Simulation summary

With r2SCAN meta-GGA, we obtain for the non-dissociated 60° dislocation in zinc telluride (F-43m, No. 216) (Burgers vector b = 1/2⟨110⟩, ξ = ⟨110⟩, glide on (111), lowest-energy core configuration among those tried, dipole supercell, d_core–core = 20 Å) (remark: not checked against measurements) a d_min(Zn-Te) at the Te core of 2.58 Å and a maximum Zn–Te bond length at the Te core of 2.87 Å.